Calculated properties

Calculations on Pd2AgGa [P4/mmm] with DFT (PBEsol) (remark: without LO-TO splitting) yield a highest-frequency Γ mode without LO–TO splitting of 222 cm-1. With DFT (PBEsol), we obtain for the Mg-Pd-Zn compound Mg6Pd2Zn [P-3m1] (remark: without LO-TO splitting) a highest-frequency Γ mode without LO–TO splitting of 309 cm-1. Calculations on the Ba-Ca-Pd compound BaCa3Pd [I4mm] with DFT (PBEsol) (remark: without LO-TO splitting) yield a highest-frequency Γ mode without LO–TO splitting of 191 cm-1. With DFT (PBEsol), we obtain for the lead tin oxide Pb3SnO6 [R-3] (remark: without LO-TO splitting) a highest-frequency Γ mode without LO–TO splitting of 636 cm-1. Calculations on the nickel germanide Ni3Ge2 [Pmma] with MACE-MPA-0 (machine-learned potential) (remark: without LO-TO splitting) yield a highest-frequency Γ mode without LO–TO splitting of 291 cm-1. With DFT (PBEsol), we obtain for Sr2AlGeAs [P21/m] (remark: without LO-TO splitting) a highest-frequency Γ mode without LO–TO splitting of 396 cm-1. With PET-MAD-S 1.6 (machine-learned potential), we obtain for the rubidium lithium mercury fluoride RbLiHgF6 [P312] (remark: without LO-TO splitting) a highest-frequency Γ mode without LO–TO splitting of 466 cm-1. With DFT (PBEsol), we obtain for the Ir-Rh-In compound IrRh4In5 [P4/mmm] (remark: without LO-TO splitting) a highest-frequency Γ mode without LO–TO splitting of 195 cm-1. Calculations on Hf2VC3 [I4/mmm] with DFT (PBEsol) (remark: without LO-TO splitting) yield a highest-frequency Γ mode without LO–TO splitting of 762 cm-1. With DFT (PBEsol), we obtain for the calcium thallium iodide CaTl2I4 [C2/m] (remark: without LO-TO splitting) a highest-frequency Γ mode without LO–TO splitting of 179 cm-1. Calculations on the hafnium copper germanide Hf2CuGe [P21/m] with DFT (PBEsol) (remark: without LO-TO splitting) yield a highest-frequency Γ mode without LO–TO splitting of 261 cm-1. With EAM (force field), we obtain for the Ti-Cu-Al compound Ti4CuAl3 [R3m] (remark: without LO-TO splitting) a highest-frequency Γ mode without LO–TO splitting of 284 cm-1. Calculations on Ca2Pt2GaSn3 [Cm] with r2SCAN meta-GGA (remark: without LO-TO splitting) yield a highest-frequency Γ mode without LO–TO splitting of 203 cm-1. Calculations on V2Ru [Cmcm] with MACE-MPA-0 (machine-learned potential) (remark: without LO-TO splitting) yield a highest-frequency Γ mode without LO–TO splitting of 258 cm-1. With PET-OMAD-S (machine-learned potential), we obtain for the Mg-Rh-Zn compound Mg4Rh5Zn [P4/mmm] (remark: without LO-TO splitting) a highest-frequency Γ mode without LO–TO splitting of 326 cm-1. With PET-OMat-S (machine-learned potential), we obtain for CaPd4Sn2 [I4/mcm] (remark: without LO-TO splitting) a highest-frequency Γ mode without LO–TO splitting of 212 cm-1.